DFT results

r2SCAN meta-GGA predicts that Al4NP2As (space group Pmm2, no. 25) (+1% uniaxial strain along [001]) has a lowest zone-centre optic mode frequency (negative when imaginary) of 103.9 cm⁻¹.
EAM (force field) predicts that AlCuNiTi (space group F-43m, no. 216) (at 12 GPa) has a lowest zone-centre optic mode frequency (negative when imaginary) of 197.9 cm⁻¹.
HSE06 hybrid DFT gives InYAgNaI6 (space group R3, no. 146) (-2% biaxial strain in the (0001) plane) a lowest zone-centre optic mode frequency (negative when imaginary) of 27.64 cm⁻¹.
DFT (PBEsol) gives Mg2SnSiN4 (space group I-42m) (at 8 GPa) a lowest zone-centre optic mode frequency (negative when imaginary) of 198.2 cm⁻¹, a mean high-frequency relative permittivity of 5.274, a long-wavelength refractive index n∞ averaged over polarisation directions of 2.296 and a birefringence n∥ − n⊥ relative to the optic axis of -0.181.